{"compound": "Tb3CuSiSe7", "space_group": "P63", "method": "r2SCAN", "electron effective mass [m_e]": 0.73}